Computed values

Sb8Te3 [C2/m], S substituting for Te (6-fold site), 1 in 9 | HSE06+D3(BJ) | ΔE_sub -0.07 eV
tetragonal Ba2 Ca1 O6 Re1 [I4/m, No. 87], Re-site vanadium, 1-in-4 replacement | rev-vdW-DF2 (remark: doubtful: it includes the strain energy of another functional's geometry) | ΔE_sub -2.03 eV
beta′-Mg9Si5, Mg-site Ca (4-fold site), 1-in-18 replacement | r2SCAN+SOC (remark: doubtful: it includes the strain energy of another functional's geometry) | ΔE_sub -0.59 eV
tetragonal Sn2 Ti1 V5 [P-4m2, No. 115], Ti-site Hf, 1-in-4 replacement | PBEsol | ΔE_sub 0.53 eV
spinel Mg2GeO4, O-site C, 1-in-32 replacement | WC (remark: doubtful: it includes the strain energy of another functional's geometry) | ΔE_sub 7.88 eV
thortveitite-type Sc2Ge2O7 [C2/m, No. 12], Ge-site Te, 1-in-6 replacement | MS1 (remark: doubtful: it includes the strain energy of another functional's geometry) | ΔE_sub 3.90 eV
rhombohedral Al9 Mo2 Pt1 [R3, No. 146], Al-site Zn (site 3 of 5), 1-in-36 replacement | PET-MAD-S 1.6 (machine-learned potential) | ΔE_sub 0.50 eV
Ni3B [Cmcm], Zn substituting for Ni (14-fold site), 1 in 18 | OFR2 (remark: doubtful: it includes the strain energy of another functional's geometry) | ΔE_sub 0.13 eV
orthorhombic BeSiN2 [Pna2_1, No. 33], Si-site Nb, 1-in-8 replacement | optB88-vdW (remark: doubtful: it includes the strain energy of another functional's geometry) | ΔE_sub 3.73 eV
trigonal C3 Nb4 Ta1 V1 [P3m1, No. 156], C-site O (next to 3 Nb and 3 V), 1-in-12 replacement | LDA (remark: doubtful: it includes the strain energy of another functional's geometry) | ΔE_sub -3.15 eV
tetragonal As2 Pd7 Zr1 [I4/mmm, No. 139], Zr-site W, 1-in-5 replacement | PBEsol | ΔE_sub 3.79 eV
2H-BaNiO3, Ni-site vanadium, 1-in-6 replacement | r2SCAN+rVV10 | ΔE_sub -4.82 eV
B2 RhIn, In-site Mg, 1-in-16 replacement | r2SCAN+SOC | ΔE_sub -0.70 eV
rhombohedral BiAlO3 [R3c, No. 161], Bi-site Ga, 1-in-8 replacement | r2SCAN-L (remark: doubtful: it includes the strain energy of another functional's geometry) | ΔE_sub 0.30 eV
Li2NiO6I [R3], Pt substituting for Ni, 1 in 4 | r2SCAN+rVV10 (remark: doubtful: it includes the strain energy of another functional's geometry) | ΔE_sub -0.43 eV
tetragonal Pd2 Si2 Zr1 [I4/mmm, No. 139], Si-site Ge, 1-in-10 replacement | HSE06 | ΔE_sub 0.52 eV
monoclinic F8 Sn1 Sr2 [C2/m, No. 12], Sn-site Ge, 1-in-4 replacement | SOGGA11 (remark: doubtful: it includes the strain energy of another functional's geometry) | ΔE_sub 0.48 eV
tetragonal Se5 Sr4 Y1 [I4/m, No. 87], Se-site Te (next to 4 Sr and 2 Y), 1-in-15 replacement | LDA (remark: doubtful: it includes the strain energy of another functional's geometry) | ΔE_sub 0.89 eV
A15 V3Sb [Pm-3n], Bi substituting for Sb, 1 in 8 | vdW-DF-cx (remark: doubtful: it includes the strain energy of another functional's geometry) | ΔE_sub 1.42 eV
γ-MoC [P-6m2, No. 187], Mo-site Ge, 1-in-18 replacement | MS-PBEl (remark: doubtful: it includes the strain energy of another functional's geometry) | ΔE_sub 4.87 eV
wurtzite GaP [P63mc], Ta substituting for Ga, 1 in 18 | PBEsol | ΔE_sub 2.31 eV
Pb3SnSSe3 [Pmm2], As substituting for Se (site 2 of 3), 1 in 12 | BEEF-vdW (remark: doubtful: the cells may differ in a second way, such as a distortion that only some of them made, so their differences needn't come from the stated change) | ΔE_sub 1.33 eV
hexagonal Al1 Fe3 Sc2 [P6_3/mmc, No. 194], Sc-site Zr, 1-in-12 replacement | PBEsol | ΔE_sub -0.24 eV
rhombohedral C1 Ge1 Mn3 [R-3m, No. 166], Ge-site Pb, 1-in-7 replacement | N12 (remark: doubtful: it includes the strain energy of another functional's geometry) | ΔE_sub 1.01 eV
triclinic Ge4 Mo9 Si2 W1 [P1, No. 1], Si-site Al (next to 10 Mo), 1-in-4 replacement | r2SCAN+SOC (remark: doubtful: it includes the strain energy of another functional's geometry) | ΔE_sub 0.34 eV
orthorhombic Nb5 Si3 [Fmmm, No. 69], Si-site Ti (10-fold site), 1-in-12 replacement | PBEsol | ΔE_sub 2.96 eV
cubic Mo3 Ni1 [Pm-3n, No. 223], Mo-site Ta, 1-in-24 replacement | mBEEF (remark: doubtful: it includes the strain energy of another functional's geometry) | ΔE_sub -0.22 eV
Ta2AuAl [Immm], Cu substituting for Au, 1 in 9 | HSE06 (remark: doubtful: it includes the strain energy of another functional's geometry) | ΔE_sub 0.81 eV
trigonal Al1 Co2 Si2 [P-3m1, No. 164], Al-site Sb, 1-in-6 replacement | PET-OMAD-S (machine-learned potential) | ΔE_sub 2.39 eV
rhombohedral Ga1 In1 Mn2 O6 [R3, No. 146], O-site F (3-fold site), 1-in-24 replacement | PBEsol | ΔE_sub -0.11 eV
tetragonal Hf1 Ni2 Si2 [I4/mmm, No. 139], Hf-site Bi, 1-in-5 replacement | PET-OMat-S (machine-learned potential) | ΔE_sub 4.05 eV
Hf2 S3 Se1, Se-site P in a sheet, 1-in-6 replacement | PET-MAD-S 1.6 (machine-learned potential) | ΔE_sub 2.07 eV